## SrRuSi2 [P21/m]
DFT-PBEsol results
formation energy: -0.61 eV per atom